Calculated properties

Within r²SCAN+U, the copper zinc oxide Cu2ZnO4 [I41/amd] is found to have a V/N of 10.9 Å3/atom.
the cesium copper oxide CsCu6O8 [Immm] was studied in DFT-r2SCAN, where its V/N equals 22.1 Å3/atom.